## thortveitite-type Mg2As2O7 (C2/m), electrons
HSE06 with spin–orbit coupling results
maximum power factor per unit relaxation time (PF/τ) at 300 K: 2.6 ×10¹⁰ W/(m K² s)
maximum power factor per unit relaxation time (PF/τ) at 600 K: 7.4 ×10¹⁰ W/(m K² s)
maximum power factor per unit relaxation time (PF/τ) at 900 K: 13 ×10¹⁰ W/(m K² s)

## shandite Co$_3$InSnS$_2$, electrons in the conduction band
r2SCAN with spin–orbit coupling results
remark: The undoped crystal's own electrons and holes change the coefficient by 10 μV/K or more up to 10¹⁹ per cm³ at 300 K, up to 10²⁰ at 600 K and up to 10²¹ at 900 K, and the second set's often at heavier doping and lower temperature too. Those values, of which some even have their sign reversed, hang on the gap, and on giving electrons and holes the same relaxation time. r2SCAN usually makes a gap too narrow. HSE06 gives these bands a gap of 0.62 eV
maximum power factor per unit relaxation time (PF/τ) at 300 K: 41 ×10¹⁰ W/(m K² s)
maximum power factor per unit relaxation time (PF/τ) at 600 K: 63 ×10¹⁰ W/(m K² s)
maximum power factor per unit relaxation time (PF/τ) at 900 K: 50 ×10¹⁰ W/(m K² s)